Simulation summary

Formula  System  Method  Remark  Result
α-cristobalite SiO2(101) with 4.9 single silanols per nm²  reaction O-H* + SiMe3(NEt2) → O-SiMe3* + HNEt2 (first ligand exchange), 1.63 nm² cell  r²SCAN+rVV10  the saddle covers only part of the step  zero-point correction to the activation barrier (from the adsorbed state) 0.05 eV; zero-point correction to the transition-state energy (relative to the separated reactants) 0.03 eV
amorphous InGaZnO4 of low density (5.53 g/cm³)  In atom (bonded to 6 O at 2.10 to 2.61 Å), defect-free, quenched sample 5  HSE06 on r²SCAN geometries  such values missed their lab check, which had only other elements; a learned potential made the glass; the sign means little, as η is near 1  quadrupole coupling C_Q of ¹¹⁵In -154 MHz